Computed values

aqueous conversion of [MoOCl2(H2O)3] (octahedral, singlet) to [MoCl2(OH)2(H2O)2] (octahedral, triplet), balanced by liquid water / ωB97M-V/SMD//B3LYP-D4 with 12 explicit outer waters and a learned potential's vibrations (remark: not checked against measurements; unsure by about 10 kJ/mol) / standard Gibbs energy change (ΔG°, 25 °C) 14.0 kJ/mol
the reaction TiCl4* + H* → TiCl3* + HCl* on Si-terminated C49-TiSi2(021) (axes a < c < b) / RPBE//rev-vdW-DF2 (remark: this method puts whole depositions too far uphill; the surface itself rearranges) / ΔE_rxn (species adsorbed separately) 0.97 eV
one Bi atom on free-standing graphene with a six-atom hole (one ring) whose 6 rim atoms each carry one F / r2SCAN+rVV10 (remark: this method missed its lab check; the highest hop lies on one face, not in the crossing) / ETS − E_free atom for penetration through the sheet 1.21 eV / energy at the through-sheet saddle point with respect to bulk bismuth 3.76 eV / energy relative to an adatom on the pristine sheet at the transition state for passing through 1.39 eV
substitutional Zr–S vacancy complex, with Zr at the W site, in freestanding monolayer 2H-WS2 / r2SCAN+rVV10 (remark: a lower bound, as the guest's own compounds aren't counted; not checked against measurements) / defect formation energy in the neutral charge state, W-rich limit, hcp Zr reference 0.97 eV / defect formation energy in the neutral charge state, S-rich limit, hcp Zr reference -0.30 eV